Q: What does r2SCAN+U and HSE06 give for barium terbium nickel oxide (BaTb2NiO5) (Immm)?
A: The ε_s is 22.

Q: What does r2SCAN + SOC give for electrons in K2AgP (Cmcm)?
A: The Seebeck coefficient α for a doping density of 1e+18/cm³ at 900 K is -561 μV K⁻¹, the Seebeck coefficient α for a doping density of 1e+19/cm³ at 900 K is -365 μV K⁻¹, the Seebeck coefficient α for a doping density of 1e+20/cm³ at 900 K is -185 μV K⁻¹ and the Seebeck coefficient α for a doping density of 1e+21/cm³ at 900 K is -86 μV K⁻¹.